{"formula": "Mn-substituted polar orthorhombic ZrO2 with Mn on 6.25% of cation sites and 3.12% of the O sites vacant to compensate it", "case": "cell and ions relaxed to zero stress, single Zr30Mn2O62 SQS cell", "xc": "HSE06 on r2SCAN+rVV10 geometries", "remark": "not checked against measurements", "calculated band gap (counting any defect levels) [eV]": 3.50}
{"formula": "polar orthorhombic (space group No. 29) Hf0.5Zr0.5O2 co-substituted with La (6.25% of cation sites) and Al (6.25% of cation sites) plus compensating O-site vacancies (3.12% of O sites)", "case": "0 GPa, one Hf14Zr14La2Al2O62 quasirandom supercell, lowest of the unconstrained ferroelectric switching paths found, 32 formula units", "xc": "HSE06 on r2SCAN+rVV10 geometries", "remark": "the polar phase is strongly distorted", "calculated band gap (at the transition state) [eV]": 5.16}
{"formula": "ZrO2 with the monoclinic P21/c structure, Al acceptors on 6.25% of the cation sublattice, O-site vacancies (1.56%) providing charge compensation", "case": "cell and ions relaxed to zero stress, single Zr30Al2O63 SQS cell", "xc": "HSE06", "remark": "not checked against measurements", "calculated band gap (counting any defect levels) [eV]": 5.32}
{"formula": "Ca-substituted polar orthorhombic Hf0.5Zr0.5O2 with Ca on 3.12% of cation sites and 1.56% of the O sites vacant to compensate it", "case": "in-plane lattice fixed to the polar phase's (001) plane at +2% biaxial strain, most stable orientation of this phase, one Zr16Hf15CaO63 special quasirandom structure", "xc": "HSE06 on r2SCAN+rVV10 geometries", "remark": "not checked against measurements", "calculated band gap (counting any defect levels) [eV]": 5.14}